Simulation summary

According to RPBE, Ta grain-boundary diffusion in the Σ = 11 (113)[1-10] symmetric tilt GB of FCC Rh (remark: the same calculation in r2SCAN missed its lab check) has a relative energy of substitutional Ta, referenced to the most stable Ta state there of 0.00 eV and a relative energy of the substitutional Ta–vacancy pair on Rh sites, referenced to the most stable Ta state there of 1.34 eV.